DFT results

## TiSHBr in R3m, on the lattice of TiSHCl
DSH results
E_onset (α = 10 μm⁻¹): 2.628 eV
power reflection coefficient at 589 nm: 28.29 %
index of refraction at 589 nm: 3.273
extinction coefficient κ (λ = 589 nm): 0.000
index of refraction at 193 nm: 1.542
extinction coefficient κ (λ = 193 nm): 2.211

## BeAg₂GeTe₃S in P1, triclinic
rSCAN results
volume: 26.2 Å3/atom

## Co2PtNi in Amm2, -1.5% biaxial strain in the (100) plane
r2SCAN results
largest on-site spin moment: 2.034 Bohr magnetons

## TaAsSe in P4/nmm, tetragonal, at the lattice parameters of UAsSe
HSE06 results
calculated VBM–CBM gap: 0.00 eV

## cubic double perovskite Ba₂BiTaO₆, under 2.5 GPa
revTPSS results
harmonic average of the effective mass of holes over crystal directions: 0.353 m_e

## Sc₃CP in Cmcm, orthorhombic
optB88-vdW results
N(E) within ~0.2 eV of EF: 0.849 states/eV per atom

## Ca₄CdSn₂ intermetallic in R3̄m, rhombohedral
PBEsol results
N(E) within ~0.2 eV of EF: 0.216 states/eV per atom

## MgLa₂Co₂ intermetallic in Cmmm, orthorhombic, uniaxial strain ε = +2.4% along [001]
BEEF-vdW results
magnetic moment: 0.30 μB per atom